Simulation summary

At the HSE06 hybrid DFT level, the ordered Cd₀.₅Zn₀.₅S(100) surface (No. 115) (d_slab = 13.8 Å) shows an electron affinity of 3.84 eV. According to r²SCAN+SOC, a neutral Si vacancy (site 9 of 15) in SnSi15 (P3m1) (64-atom cell, Si-rich) (remark: doubtful: it includes the strain energy of another functional's geometry) has a defect formation energy of 3.42 eV. At the DFT (PBEsol) level, an Y substitutional on Sc (site 1 of 3) in MnSc₃S₆ (No. 146) (sublattice concentration 1/9) shows a density of states within about 0.4 eV of the Fermi level of 0.273 states/eV per atom, a spin polarisation near the Fermi level of 79.96 %, a net spin moment of the cell of 12 μB and a largest spin moment on one atom of 3.559 μB. According to DFT (PBEsol), In₂Au₆Pd (No. 12) has a density of states within about 0.2 eV of the Fermi level of 0.288 states/eV per atom. At the DFT (PBEsol) level, a neutral N vacancy (next to 3 Sc and 3 Y) in YScN2 (P-3m1) (48-atom cell) shows a calculated gap between filled and empty levels of 0.000 eV. According to DFT (PBEsol), ordered Tl₂Cd₀.₅Hg₀.₅Se₂ (No. 10) has a shear modulus (Hill average) of 6.99 GPa, a Young's modulus (Hill average) of 18.63 GPa, a highest zone-centre vibration of the computed cell of 255.6 cm⁻¹, an energy of mixing from Tl2HgSe2 and Tl2CdSe2 in the Pbam structure of 0.263 meV/atom, a Poisson's ratio (Hill average) of 0.333 and a longitudinal speed of sound in a polycrystal of 1.829 km/s. According to DFT-LDA, Y2ScIn2 (P4/mbm) (remark: doubtful: it includes the strain energy of another functional's geometry) has an energy of formation of -0.47 eV per atom. According to r2SCAN meta-GGA, W₃Cr₂Sc (No. 8) has a density of 12.91 g/cm³, a mean distance to the nearest neighbour of 2.606 Å, a lattice constant a of 10.00 Å, a lattice constant b of 3.066 Å, a lattice constant c of 6.185 Å and a β of the conventional cell of 108.2 °. At the r²SCAN+SOC level, Cs2PdS2 (Immm) shows a hole mass (harmonic mean over directions) of 1.251 m_e. According to SOGGA, the CrMo₂(0001) surface (No. 164) (d_slab = 7.9 Å) has a calculated band gap of 0.00 eV. At the r2SCAN meta-GGA level, the trigonal InNa₃Cl₆(0001) surface (d_slab = 6.2 Å) shows a surface energy of 0.20 J/m². According to optB86b-vdW, the Co₂YLa(010) surface (No. 38) (d_slab = 10.0 Å) (remark: doubtful: it includes the strain energy of another functional's geometry) has a surface energy of 1.53 J/m². At the DFT-LDA level, a neutral Mn-on-Ti antisite defect in MnTi₂Te₆ (No. 164) (36-atom supercell, referenced to the pure elements) (remark: doubtful: it includes the strain energy of another functional's geometry) shows a defect formation energy of 2.06 eV. According to rVV10, the Cu₂PdY₃(110) surface (No. 123) (d_slab = 4.9 Å) has a work function of 3.32 eV. At the DFT (PBEsol) level, the ordered In₀.₂₅Al₀.₇₅P₀.₅Sb₀.₅(11-20) surface (No. 160) (d_slab = 8.4 Å) shows an ionization potential of 5.15 eV. At the DFT (PBEsol) level, the Cu₇Pt₃(010) surface (No. 12) (d_slab = 7.5 Å) shows a work function of 5.08 eV. At the PBEsol+DMFT level, a Sn substitutional on Fe in Heusler GaCo₂Fe (sublattice concentration 1/8) shows a largest lasting moment of a d shell in the paramagnet of 2.613 μB and a largest instantaneous moment of a d shell of 2.811 μB. According to PET-OMAD-S (machine-learned potential), Sc₆SiS₅ (No. 12) has a bulk modulus of 99 GPa. At the PET-OMat-S (machine-learned potential) level, TlLa₂NaSe₄ (No. 10) shows a shear modulus (Hill average) of 17.91 GPa, a Young's modulus (Hill average) of 45.52 GPa, a Poisson's ratio (Hill average) of 0.271, a longitudinal speed of sound in a polycrystal of 3.231 km/s, a transverse speed of sound in a polycrystal of 1.811 km/s and an elastic Debye temperature of 190.6 K. At the rVV10 level, a Ta substitutional on Sn (site 2 of 2) in SnS₂ (No. 166) (sublattice concentration 1/12) shows a substitution energy of -1.63 eV. At the DFT (PBEsol) level, the (001) surface of AlP (P42/mnm) (15.6 Å film) shows an electron affinity of 3.89 eV. At the DFT (PBEsol) level, Hg₂CdPbSe₄ (No. 121) shows a density of 6.924 g/cm³, a mean distance to the nearest neighbour of 2.686 Å, a lattice constant a of 6.327 Å, a lattice constant c of 12.42 Å, a mean distance from Cd to its 4 nearest neighbours of 2.644 Å and a mean distance from Hg to its 4 nearest neighbours of 2.677 Å. According to DFT (PBEsol), ordered ZnS₀.₅Te₀.₅ (No. 160) has an energy of formation of -0.54 eV per atom. According to HSE06 hybrid DFT, the (100) surface of SiSn (Pnnm) (12.0 Å film, hydrogen-capped) has an ionization potential of 5.15 eV.